{"compound": "Si substituted for Cu at the metastable coincidence heterointerface between Al-terminated (001)-oriented θ-CuAl2 and N-terminated (0001)-oriented WC-prototype TaN", "system": "areal solute density 1/1.08 nm⁻², commensurate 3:15 surface cells, θ = 15°, ε(TaN) = 0.1%, -3.7%", "method": "DFT (r2SCAN)", "remark": "not checked against measurements; an idealized interface, with no sites tried inside the TaN; the clean interface may be only metastable; a lower structure may exist; the fracture surfaces are metastable; a lower, rearranged form isn't counted; may depend strongly on the coverage; the conductor would break within itself first", "free-surface segregation energy (substitutional, bulk CuAl2 reference, solute on the CuAl2 fracture face, negative = binding) [eV]": 0.20}